Computed values

Crystal, Symmetry, System, Functional, Chemical isomer shift of tin relative to SnO2 or CaSnO3 [mm/s], Sn quadrupole splitting [mm/s], Principal EFG component V_zz at the Sn site [×10²¹ V/m²], η of the EFG at Sn
Rb2SnS3, P-1, 119Sn Mössbauer spectrum, r2SCAN+rVV10, 1.29, 1.36, -14.5, 0.92